Computed values

compound & system & theory & remark & result \\
\hline
clean (100)-oriented TiN surface & reaction [CH3O]* + Mo(CO)6 → [CH3O]Mo(CO)5* + CO at a full inhibitor layer of trimethoxy(propyl)silane (bound by Si(nPr)(OMe)3 → SiC5H13O2* + CH3O*; 1.7 per nm²), 1.78 nm² surface unit cell & rev-vdW-DF2//r2SCAN+rVV10 & not checked against measurements & ΔE, separated reactants → adsorbed products 0.44 eV \\
OH-terminated amorphous SiO$_2$ (4.1 OH nm⁻²) & reaction O-[C3H9Si]* + NiCp2 → O-Ni(C5H5)* + [C3H9Si]C5H5 (NiCp2 = bis(cyclopentadienyl)nickel) at a full inhibitor layer of (dimethylamino)trimethylsilane (bound by SiMe3(NMe2) + H* → SiC3H9* + C2H7N; 2.8 per nm²), less one molecule per cell,, 1.45 nm² surface unit cell & r2SCAN+rVV10 & not checked against measurements; one patch of a glass that a learned potential made; the slab has a lower form & ΔE, separated reactants → adsorbed products 1.68 eV \\
amorphous TiO2 with 4.1 OH per nm², carrying the product of O-H* + Mo(cht)(CO)3 → O-Mo(CO)3(cht·H)* & reaction Mo(CO)3(cht·H)* + H2 → MoH(CO)3(cht·H)* + H* (with that H on an atom that held the fragment), 1.46 nm² cell & ωB97M-V//r2SCAN+rVV10 & not checked against measurements; one patch of a glass that a learned potential made & ΔE, separated reactants → adsorbed products 0.25 eV \\
(110)-oriented W with a (2×1) superstructure of O in threefold hollows (one O per two surface W atoms) & reaction HfCl4 → HfCl3* + Cl* at a full inhibitor layer of aniline (bound by aniline → C6H6N* + ½ H2; 3.5 per nm²), less one molecule per cell,, 1.70 nm² surface unit cell & r2SCAN+rVV10 & not checked against measurements & ΔE, separated reactants → adsorbed products -1.44 eV \\
(0001) surface of wurtzite CoO bearing 5.7 bridging OH groups per square nanometre, representing cobalt native oxide & reaction O-H* + HfCp(NMe2)3 → O-Hf(C5H5)(NMe2)2* + HNMe2 (HfCp(NMe2)3 = (cyclopentadienyl)tris(dimethylamido)hafnium), 1.40 nm² surface unit cell & r2SCAN+rVV10 & not checked against measurements & ΔE, separated reactants → adsorbed products -3.20 eV; reaction energy between isolated reactants and isolated products -2.64 eV; desorption energy of the gaseous by-product 0.56 eV \\
bare (110) face of molybdenum & reaction C4H11OSi* → CH3* + C3H8OSi* at a full inhibitor layer of methoxytrimethylsilane (bound by SiMe3(OMe) → SiC4H11O* + ½ H2; 2.6 per nm²), 1.54 nm² surface unit cell & optB88-vdW//r2SCAN+rVV10 & r2SCAN+rVV10 missed its lab check on layers' densities and losses; other bonds change too; the products may lie far above their lowest places & reaction energy excluding product desorption 0.29 eV \\
amorphous MoO3 with 4.1 OH per nm² (a model of molybdenum's native oxide), carrying the product of O-H* + Ru(EtCp)(dmpd) → O-Ru(EtCp)* + Hdmpd & reaction Ru(EtCp)* + H2 → RuH(EtCp)* + H* (with that H on an atom that held the fragment), 1.46 nm² surface unit cell & HSE06-D3(BJ)//r2SCAN+rVV10 & not checked against measurements; one patch of a glass that a learned potential made; the precursor's own reaction is doubtful & ΔE, separated reactants → adsorbed products -0.72 eV \\
β-phase Si$_3$N$_4$ (0001) facet with areal densities [Si-H] = 6.0 nm⁻² and [NH] = 6.0 nm⁻² & reaction N-H* + Ru(dmbd)(CO)3 → N-Ru(CO)3(dmbd·H)* (Ru(dmbd)(CO)3 = tricarbonyl(2,3-dimethylbutadiene)ruthenium), 1.50 nm² surface unit cell & rev-vdW-DF2//r2SCAN+rVV10 & not checked against measurements & reaction energy from the separated reactants to the adsorbed products, with the surface annealed 0.54 eV \\
bare Ru(0001) & reaction CCTBA → Co2(CO)5(C6H10)* + CO* (CCTBA = dicobalt hexacarbonyl tert-butylacetylene) at a full inhibitor layer of (dimethylamino)trimethylsilane (bound by SiMe3(NMe2) → SiC5H14N* + ½ H2; 1.9 per nm²), 1.57 nm² cell & optB88-vdW//r2SCAN+rVV10 & not checked against measurements; the inhibitors move aside, over an unknown barrier & ΔE, separated reactants → adsorbed products -3.38 eV \\
4H-SiC(0001), with one OH on each top Si atom & reaction O-H* + Ru(PhEt)(Et-chd) → O-Ru(Et-chd)(PhEt·H)* (Ru(PhEt)(Et-chd) = (1-ethyl-1,4-cyclohexadiene)(ethylbenzene)ruthenium), 0.98 nm² cell & r2SCAN+rVV10 & not checked against measurements; on the hexagonally stacked one of this polytype's two terraces & ΔE, separated reactants → adsorbed products 0.67 eV \\
OH-terminated amorphous HfO$_2$ (6.7 OH nm⁻²) & reaction Mo(cht)(CO)3 → Mo(cht)(CO)2* + CO (Mo(cht)(CO)3 = tricarbonyl(cycloheptatriene)molybdenum), 1.19 nm² surface unit cell & optB88-vdW//r2SCAN+rVV10 & not checked against measurements; one patch of a glass that a learned potential made & ΔE, separated reactants → adsorbed products -0.09 eV; reaction energy between isolated reactants and isolated products 0.20 eV; desorption energy of the gaseous by-product 0.29 eV \\
bare Co(0001) & reaction Ru(cymene)(chd) → Ru(cymene)* + chd* (Ru(cymene)(chd) = (1,3-cyclohexadiene)(p-cymene)ruthenium), 1.47 nm² cell & r2SCAN+rVV10 & not checked against measurements & reaction energy from the separated reactants to the adsorbed products, with the surface annealed -3.16 eV \\
amorphous WO3 with 4.1 OH per nm² (a model of tungsten's native oxide) & reaction C4H10O3P* + H2 → BuPO3H2 + H* at a full inhibitor layer of butylphosphonic acid (bound by BuPO3H2 + OH* → PC4H10O3* + H2O; 1.4 per nm²), 1.46 nm² cell & optB88-vdW//r2SCAN+rVV10 & r2SCAN+rVV10 missed its lab check on layers' densities and losses; one patch of a glass that a learned potential made & ΔE, separated reactants → adsorbed products 1.37 eV \\
amorphous Al2O3 with 7.2 OH per nm² & reaction O-H* + RuO4 → O-RuO3(OH)*, 1.11 nm² cell & r2SCAN+rVV10 & not checked against measurements; one patch of a glass that a learned potential made; the slab has a lower form & ΔE, separated reactants → adsorbed products -0.37 eV \\
bare cubic TaN(100), distorted & reaction MoO2Cl2 → MoO2Cl* + Cl* at a full inhibitor layer of bis(dimethylamino)dimethylsilane (bound by SiMe2(NMe2)2 → SiC4H12N* + C2H6N*; 1.3 per nm²), 1.54 nm² cell & optB88-vdW//r2SCAN+rVV10 & not checked against measurements; its electronic state is in doubt; the ideal slab's distortion is peculiar to this cell & ΔE, separated reactants → adsorbed products -5.79 eV \\
clean p(2×2)-reconstructed Ge(100) surface with asymmetric dimers & reaction Si2H6 → SiH2(SiH3)* + H*, 1.28 nm² surface unit cell & r2SCAN+rVV10 & not checked against measurements & ΔE, separated reactants → adsorbed products -1.52 eV \\